Computed values

[r2SCAN on r2SCAN+rVV10 geometries] a free-standing (001) film of 6 cation layers cut from polar orthorhombic (Pca21) HfO2, polar axis c, 1×2 cell, with 2 × (OH⁻ added on the positive face and H⁺ added on the negative face), doped with 1 Y for Hf and 1 interstitial H per 52 Å² cell, dopants in the outermost cation layer at the polarization's positive face (remark: the same calculation in r2SCAN+rVV10 missed its lab check; includes a rearrangement of a face with the dopants in the middle): segregation energy from the film's middle (negative if favorable) = -1.113 eV per Y
[PBEsol on r2SCAN+rVV10 geometries] a free-standing (111) film of 6 cation layers cut from polar orthorhombic (Pca21) ZrO2, polar axis c, 1×2 cell, with 2 × (OH⁻ added on the positive face and H⁺ added on the negative face), doped with 2 Y for Zr and 1 O vacancy per 92 Å² cell, dopants in the outermost cation layer at the polarization's positive face (remark: the same calculation in r2SCAN+rVV10 missed its lab check): segregation energy from the film's middle (negative if favorable) = -1.389 eV per Y